We ran r2SCAN on F migration by the interstitial mechanism in IrO2 [P42/mnm] (at the highest saddle for diffusion along [001], F next to 4 Ir and 5 O) and found that its closest F-Ir contact is 2.12 angstrom, its closest F-O contact is 2.12 angstrom, its shortest distance from F to any O site of the undistorted host lattice is 1.58 angstrom and its F jump distance is 1.63 angstrom.